Simulation summary

crystal; system; functional; shortest Mn-Cu distance from the solute [Å]; Bader charge of the Mn solute [e]; Hirshfeld magnetic moment of the Mn solute [μB]; Voronoi volume of the Mn solute [Å³]
Mn segregated at the Σ3 (111)[1-10] symmetric tilt grain boundary in fcc Cu; most favorable segregation site, 1 solute per 0.66 nm²; r2SCAN; 2.55; 0.70; 3.86; 11.8